Within TASK, an O vacancy near the interface of SiO$_2$ with the polar basal-plane faces of 4H-SiC, model 3 (5.3 Å into the a-SiO$_2$ from interface 1, (0001) Si face of 4H-SiC in contact with SiO$_2$, bonded to 2 Si) (remark: one site in one model; a metastable level in HSE06; not converged with the cell's size; the same calculation in HSE06 missed its lab check) is found to have a +2/+1 CTL referenced to the 4H-SiC VBM of 1.45 eV.